{"compound": "formation of the CHClI⁺/F⁻ ion pair in electron collisions with free CHFClI molecules", "method": "ωB97M-V//ωB97X-D3(BJ)", "remark": "not checked against measurements", "minimum energy thermochemically required for the reaction at 0 K [eV]": 9.22}
{"compound": "gas-phase dissociative electron attachment e⁻ + InCl2(NMe3) → InCl(NMe3)⁻ + Cl", "method": "r2SCAN-D4//ωB97X-D3(BJ)", "remark": "not checked against measurements", "minimum energy thermochemically required for the reaction at 0 K [eV]": 2.31}
{"compound": "gas-phase dissociative electron attachment e⁻ + Hguan → (CH3)2NC(NH)NCH(CH3)2⁻ + iPr", "system": "parent molecule: N,N'-diisopropyl-N'',N''-dimethylguanidine", "method": "PBE0-D3(BJ)//ωB97X-D3(BJ)", "remark": "not checked against measurements", "minimum energy thermochemically required for the reaction at 0 K [eV]": 1.19}
{"compound": "gas-phase ion-pair formation e⁻ + SrMe2 → SrMe⁺ + CH3⁻ + e⁻", "method": "r2SCAN-D4//ωB97X-D3(BJ)", "remark": "not checked against measurements", "minimum energy thermochemically required for the reaction at 0 K [eV]": 7.03}
{"compound": "gas-phase dissociative electron attachment e⁻ + MoCp2Cl2 → MoCpCl2⁻ + Cp", "method": "ωB97M-V//ωB97X-D3(BJ)", "remark": "not checked against measurements", "minimum energy thermochemically required for the reaction at 0 K [eV]": 0.76}
{"compound": "reaction CrBr3(g) + e⁻ → CrBr2⁻(g) + Br(g)", "method": "r2SCAN-D4//ωB97X-D3(BJ)", "remark": "not checked against measurements", "minimum energy thermochemically required for the reaction at 0 K [eV]": -0.04}
{"compound": "the gas-phase dissociative electron attachment e⁻ + CF2=CFCH=CH2 → C2F3⁻ + C2H3", "system": "parent molecule: 1,1,2-trifluoro-1,3-butadiene", "method": "PBE0-D3(BJ)//ωB97X-D3(BJ)", "remark": "not checked against measurements", "minimum energy thermochemically required for the reaction at 0 K [eV]": 3.14}
{"compound": "gas-phase ion-pair formation e⁻ + ZnEtCl → ZnEt⁺ + Cl⁻ + e⁻", "method": "CCSD(T)//ωB97X-D3(BJ)", "remark": "not checked against measurements", "minimum energy thermochemically required for the reaction at 0 K [eV]": 8.14}
{"compound": "gas-phase electron-impact dissociative ionization SiBr2 + e⁻ → Br⁺ + SiBr + 2e⁻", "method": "CCSD(T)//ωB97X-D3(BJ)", "remark": "not checked against measurements", "minimum energy thermochemically required for the reaction at 0 K [eV]": 15.30}
{"compound": "gas-phase dissociative ionization e⁻ + InMe(vinyl) → InMe + C2H3⁺ + 2 e⁻", "method": "r2SCAN-D4//ωB97X-D3(BJ)", "remark": "not checked against measurements", "minimum energy thermochemically required for the reaction at 0 K [eV]": 10.16}
{"compound": "gas-phase ion-pair formation e⁻ + Ge(OMe)2 → Ge(OMe)⁺ + OCH3⁻ + e⁻", "method": "PBE0-D3(BJ)//ωB97X-D3(BJ)", "remark": "not checked against measurements", "minimum energy thermochemically required for the reaction at 0 K [eV]": 8.92}
{"compound": "gas-phase dissociative ionization e⁻ + BMeF → BF⁺ + CH3 + 2 e⁻", "method": "PBE0-D3(BJ)//ωB97X-D3(BJ)", "remark": "not checked against measurements", "minimum energy thermochemically required for the reaction at 0 K [eV]": 13.24}
{"compound": "gas-phase dissociative electron attachment e⁻ + InMe2(GeH3) → InMe(GeH3) + CH3⁻", "method": "CCSD(T)//ωB97X-D3(BJ)", "remark": "not checked against measurements", "minimum energy thermochemically required for the reaction at 0 K [eV]": 2.62}
{"compound": "the gas-phase dissociative ionization e⁻ + GeCl4(PMe3) → GeCl4 + PMe3⁺ + 2 e⁻", "method": "B2GP-PLYP-D3(BJ)//ωB97X-D3(BJ)", "remark": "not checked against measurements", "minimum energy thermochemically required for the reaction at 0 K [eV]": 8.16}
{"compound": "formation of the LaF⁺/F⁻ ion pair in electron collisions with free LaF2 molecules", "method": "B2GP-PLYP-D3(BJ)//ωB97X-D3(BJ)", "remark": "not checked against measurements", "minimum energy thermochemically required for the reaction at 0 K [eV]": 8.85}
{"compound": "gas-phase dissociative ionization e⁻ + Al(acac)3 → Al(acac)2⁺ + acac + 2 e⁻", "system": "acac: acetylacetonato", "method": "PBE0-D3(BJ)//ωB97X-D3(BJ)", "remark": "not checked against measurements", "minimum energy thermochemically required for the reaction at 0 K [eV]": 8.91}